DFT results

MoSSe, sheet, ε$_{biax}$ = -1% in plane; GFN1-xTB (tight binding) (remark: without LO-TO splitting); highest Γ-point phonon frequency 379 1/cm